Simulation summary

Crystal  Space group  Method  Result  experiment
ZnS  P3m1  HSE06  clamped-ion dielectric permittivity ε(∞) 5.13; optical index n 2.27; refractive index anisotropy (Δn) 0.005; sub-gap reflectivity R 0.150; electronic part of the polarisability (α_el) 5.42 Å³ per formula unit  ZnS (phase not stated): refractive index 2.37 (mean index); ZnS (wurtzite, P63mc): size of the birefringence 0.004 (single crystal, at 1400 nm); ZnS (zincblende, F-43m): electronic permittivity 5.14
orthorhombic calcium gallium phosphide (Ca₃Ga₂P₄)  Pnnm, orthorhombic  HSE06  clamped-ion dielectric permittivity ε(∞) 8.34; optical index n 2.89; refractive index anisotropy (Δn) 0.141; sub-gap reflectivity R 0.236; electronic part of the polarisability (α_el) 33.7 Å³ per formula unit  -
BaCoTeO6  C2  r2SCAN+U and HSE06  clamped-ion dielectric permittivity ε(∞) 4.13; ε_0 − ε_∞ 7.42; optical index n 2.03; refractive index anisotropy (Δn) 0.351; sub-gap reflectivity R 0.116; electronic part of the polarisability (α_el) 15.8 Å³ per formula unit  -
delafossite AgRhO2  R-3m  HSE06  clamped-ion dielectric permittivity ε(∞) 7.28; optical index n 2.70; refractive index anisotropy (Δn) 0.122; sub-gap reflectivity R 0.211; electronic part of the polarisability (α_el) 8.24 Å³ per formula unit  -